Calculated properties

Crystal & Case & Functional & Remark & Net W growth per cycle (400 °C) [atoms/nm²] \\
\hline
thermal ALD of W on W(110) from WBr5, then CH3CH2OH & doses: 10 Pa for 2 s then 100 Pa for 10 s, with 5 s purges & a mean-field microkinetic model on rev-vdW-DF2 (worse than guessing on published processes) & this model missed its lab check; no growth of W, with solid C favoured; that may be false, as this functional puts deposition too far uphill & 0.00 \\